Computed values

Compound  Space group  System  Functional  Remark  Result
fluorinated anatase TiO₂(101) surface bearing 10.3 F per nm²  -  reaction TiH2* + 2 F* → Ti vacancy + TiH2F2(g) at a top Ti atom (originally bonded to 4 O and 2 F), lateral cell area of 1.16 nm²  HSE06-D3(BJ)//r²SCAN+rVV10  not checked against measurements; a state may be metastable  desorption energy of the volatile etch product 4.47 eV
(111) surface of silicon with one F atop every top-layer Si atom  -  etch step (*Si)SiF3 + Cl(g) → *Si• + SiClF3(g) (Cl• breaking the last Si-Si back bond; once the site has reacted with 2 F2), lateral cell area of 1.15 nm²  transition-state theory on r²SCAN+rVV10  this method missed its lab check on barriers; an adsorbed atom starts beneath the surface; semilocal DFT tends to lower or remove radicals' barriers  lg(k/s⁻¹) at 25 °C, reactant already adsorbed 10.2
first-order saddle point on the gas-phase ligand-exchange pathway from B(CH₃)₃ + SiCl(CH₃)₃ to BCl(CH₃)₂ + Si(CH₃)₄  -  singlet pathway  ωB97X-D3(BJ)  -  magnitude of ν_imag 102 cm⁻¹; r(H–Si) for the extra bond linking the two reactants 1.95 Å; order of the additional hydrogen-silicon bond between the two reacting species from Mayer analysis 0.20; net charge of the first reactant fragment from Hirshfeld population analysis -0.14 e
reaction Al(C₂H₅)₃* → Al(C₂H₅)₂* + C₂H₅* on Al/Ni-terminated NiAl(110) precovered with 2.4 acac per nm²  -  1.64 nm² cell, acac: acetylacetonate  harmonic transition-state theory on rev-vdW-DF2  this method missed its lab check on clean surfaces' barriers; may be too fast, as any rise to the separated fragments isn't counted  lg(k_fwd/s⁻¹) at 200 °C 1.7; lg(k_fwd/s⁻¹) at 300 °C 3.4; lg(k_fwd/s⁻¹) at 400 °C 4.7; log10 of the reactive sticking probability at 300 °C, assuming no blocking by the layer -10.0
rhombohedral lithium niobate  R3c, rhombohedral  substitutional Rh impurity at the Nb site, growth conditions chosen to minimise the dopant's formation energy, chemical potentials of -0.69 eV (Rh) and -7.72 eV (Nb) referenced to the elements  r²SCAN with HSE06 band edges  not checked against measurements  charge-state +2 formation energy (E_F at the VB maximum) -1.04 eV; charge-state +1 formation energy (E_F at the VB maximum) -0.12 eV; charge-state 0 formation energy (E_F at the VB maximum) 1.84 eV; charge-state -1 formation energy (E_F at the VB maximum) 4.10 eV; charge-state -2 formation energy (E_F at the VB maximum) 6.66 eV; formation energy for E_F in the middle of the band gap 1.59 eV
gas-phase dissociation Cr(CO)5(NCMe)⁺ → Cr(CO)4(NCMe) + CO⁺  -  NCMe: acetonitrile  ωB97M-V//ωB97X-D3(BJ)  not checked against measurements; far from the other functionals; the double hybrid and the other functionals disagree  dissociation energy at 0 K 9.06 eV
SiI₃CH₃* → SiI₂CH₃* + I* on the Si/Ti-terminated C54-TiSi₂(131) surface (lattice parameters a < b < c)  -  -  RPBE//rev-vdW-DF2  an adsorbate has partly split; it probably has a faster way to split; further bonds break past the saddle  E_a from the adsorbed reactant 0.01 eV
freestanding (001)-oriented HfO₂ thin film 6 cation layers thick, cut from the ferroelectric orthorhombic Pca2_1 phase  -  polar axis c, 1×2 cell, with 2 × (OH⁻ added on the positive face and H⁺ added on the negative face), doped with 2 N for O and 1 O vacancy per 52 Å² cell, dopants in the outermost cation layer at the polarization's positive face  LDA on r²SCAN+rVV10 geometries  not checked against measurements; includes a lasting rearrangement of the host  reaction energy for N doping by NH₃ with H₂O given off 2.338 eV per N
CuBe  Pm-3m  in tension along [110], other stresses relaxed  r2SCAN meta-GGA  -  deformation energy ΔE at 1% strain in tension 0.7 meV atom⁻¹; deformation energy ΔE at 2.5% strain in tension 4.1 meV atom⁻¹; deformation energy ΔE at 5% strain in tension 15.7 meV atom⁻¹
hexagonal hafnium (Hf)  P6₃/mmc, hexagonal  C interstitial defect, lowest-energy site, C coordinated by 6 Hf, C from CH₄ with H₂ released  PBEsol on rescaled r²SCAN geometries  the same calculation in r2SCAN missed its lab check on heats of solution  E_sol (no ZPE) -0.50 eV; zero-point-corrected dissolution energy (zero-point term from r²SCAN) -1.05 eV
β-Si3N4(0001) with 6.0 NH2 and 6.0 NH per nm², after adsorbing 2.7 HF per nm²  -  reaction HF(g) → HF(surface, split or whole), 1.50 nm² cell  HSE06//r²SCAN+rVV10  not checked against measurements  mean reaction energy between 1.3 nm⁻² and this coverage -0.83 eV
1L-WS₂ on polar 1L α-In₂Se₃  -  √7×√7 on 2×2 cells, rotated by 19°, the polar layer strained to fit, the polar layer's dipole away from WS2, which lies on its sixfold side  rev-vdW-DF2  not checked against measurements  valence band edge E_v of WS₂ referenced to the vacuum level beneath the polar layer -5.032 eV; conduction band offset ΔE_c (WS₂ minus polar layer) 1.615 eV; E_C of WS₂ relative to E_vac on the polar-layer side of the stack -3.149 eV